Q: What does DFT-r2SCAN give for paraelectric PbBi2Nb2O9?
A: The EFG V_zz (Pb) is 9.65 ×10²¹ V/m², the EFG asymmetry (Pb) is 0.00, the EFG V_zz (Bi) is -20.2 ×10²¹ V/m², the EFG asymmetry (Bi) is 0.00, the unsigned quadrupole coupling constant (QCC) of Bi is 206 MHz and the frequency of the uppermost Bi NQR line is 34.3 MHz.

Task: estimate the DFT-r2SCAN result for tetragonal Sr2Pt4InAs3 (No. 115).
Answer: EFG V_zz (Sr) -1.69 ×10²¹ V/m², EFG asymmetry (Sr) 0.66, unsigned quadrupole coupling constant (QCC) of Sr 12.5 MHz, frequency of the uppermost Sr NQR line 2.00 MHz, EFG V_zz (In) -9.69 ×10²¹ V/m² and EFG asymmetry (In) 0.00

Q: What does DFT-r2SCAN give for tetragonal Sc4MgIn5 (No. 123)?
A: The EFG V_zz (Mg) is -0.01 ×10²¹ V/m².

Q: What does r2SCAN+U give for AgTi(SO4)2 (C2/m)?
A: The EFG V_zz (Ag) is -6.48 ×10²¹ V/m², the EFG asymmetry (Ag) is 0.60, the EFG V_zz (Ti) is -9.07 ×10²¹ V/m², the EFG asymmetry (Ti) is 0.13, the unsigned quadrupole coupling constant (QCC) of Ti is 54.2 MHz and the frequency of the uppermost Ti NQR line is 11.6 MHz.